Within r²SCAN, a Si dangling bond (backed by three Si, a model of the Pb1 centre) near the interface of Si(001) with a nitrided SiO₂ layer (d = 0.6 Å into Si from interface 2, ε_F at E_V of Si, vs. H₂ molecules) (remark: one site in one model; not checked against measurements) is found to have a formation energy in charge state +1, referenced to the H-passivated site of 1.55 eV, a formation energy in charge state 0, referenced to the H-passivated site of 1.18 eV and a formation energy in charge state -1, referenced to the H-passivated site of 1.81 eV.
a •Ge≡Si3 dangling-bond center close to the SiO₂/relaxed Si₀.₇₅Ge₀.₂₅(001) interface (0.6 Å into the Si0.75Ge0.25 from interface 2, Fermi level at the VBM of Si0.75Ge0.25, against H2 molecules) was studied in HSE (remark: one site in one model; not checked against measurements), where its formation energy in charge state +1, referenced to the H-passivated site equals 1.35 eV, its formation energy in charge state 0, referenced to the H-passivated site equals 1.02 eV and its formation energy in charge state -1, referenced to the H-passivated site equals 1.33 eV.
the •Si≡C3 defect near the SiO₂/4H-SiC(112̄0) interface (0.8 Å into the 4H-SiC from interface 1, Fermi level at the VBM of 4H-SiC, against H2 molecules) was studied in HSE (remark: one site in one model; not checked against measurements), where its formation energy in charge state +1, referenced to the H-passivated site equals 0.03 eV, its formation energy in charge state 0, referenced to the H-passivated site equals 1.60 eV and its formation energy in charge state -1, referenced to the H-passivated site equals 4.42 eV.
Within HSE, an N dangling bond (backed by three Ga) near the interface of HfO2 on GaN(0001) (1.3 Å into the GaN from interface 2, the N face, (000-1), of GaN against HfO2, Fermi level at the VBM of GaN, against H2 molecules) (remark: one site in one model; the defect moves or rebonds away from this site; not checked against measurements) is found to have a formation energy in charge state +1, referenced to the H-passivated site of 0.87 eV.
a Si dangling bond (backed by three N) near the interface of SiO2 on Si3N4 (6.8 Å into the amorphous Si3N4 from interface 1, Fermi level at the VBM of amorphous Si3N4, against H2 molecules) was studied in r²SCAN (remark: one site in one model; a lower state of another sort isn't counted; not checked against measurements), where its formation energy in charge state -1, referenced to the H-passivated site equals 4.15 eV.
Within HSE, a Si dangling bond (backed by three Si) near the interface of HfO2/SiO2 on Si(001) (model 2) (0.8 Å into the Si from interface 1, the upper (001) face of Si against SiO2, Fermi level at the VBM of Si, against H2 molecules) (remark: one site in one model; not checked against measurements) is found to have a formation energy in charge state +1, referenced to the H-passivated site of 1.13 eV, a formation energy in charge state 0, referenced to the H-passivated site of 1.18 eV and a formation energy in charge state -1, referenced to the H-passivated site of 1.99 eV.
Within r²SCAN, a Ge dangling-bond centre with two Ge and one Si neighbours near the interface of SiO₂ and relaxed Si₀.₂₅Ge₀.₇₅(001) (0.5 Å into the Si0.25Ge0.75 from interface 2, Fermi level at the VBM of Si0.25Ge0.75, against H2 molecules) (remark: one site in one model; not checked against measurements) is found to have a formation energy in charge state +1, referenced to the H-passivated site of 1.69 eV, a formation energy in charge state 0, referenced to the H-passivated site of 0.97 eV and a formation energy in charge state -1, referenced to the H-passivated site of 0.76 eV.
a Ge dangling bond back-bonded to three Ge atoms near the GeO₂/Ge(001) interface (model 2) (d = 2.3 Å into Ge from interface 1, ε_F at E_V of Ge, vs. H₂ molecules) was studied in r²SCAN (remark: one site in one model; not checked against measurements), where its formation energy in charge state +1, referenced to the H-passivated site equals 1.24 eV, its formation energy in charge state 0, referenced to the H-passivated site equals 0.81 eV and its formation energy in charge state -1, referenced to the H-passivated site equals 0.61 eV.
a Si dangling bond (backed by two Si and one O) near the interface of Al2O3 on Si(001) (0.6 Å into the Si from interface 2, the lower (001) face of Si against Al2O3, Fermi level at the VBM of Si, against H2 molecules) was studied in r²SCAN (remark: one site in one model; not checked against measurements), where its formation energy in charge state +1, referenced to the H-passivated site equals 1.14 eV, its formation energy in charge state 0, referenced to the H-passivated site equals 1.14 eV and its formation energy in charge state -1, referenced to the H-passivated site equals 1.42 eV.
Within HISS, an N dangling bond (backed by two Si) near the interface of Si4O5N2 on Si(001) (3.7 Å into the amorphous Si4O5N2 from interface 2, Fermi level at the VBM of Si, against H2 molecules) (remark: one site in one model; not checked against measurements) is found to have a formation energy in charge state 0, referenced to the H-passivated site of 2.93 eV and a formation energy in charge state -1, referenced to the H-passivated site of 3.19 eV.